pristine (0001) facet of Co, ordered monolayer of the phosphonic acid C2H7O3P (R-PO(OH)2 → RPO3H* + ½ H2, R = ethyl), surface density 3.81 molecules per nm², 1 in each cell; rev-vdW-DF2 (remark: not checked against measurements; uncertain by about 0.2 μB); change in spin moment of the ferromagnetic slab upon adsorption: 0.0 μB per molecule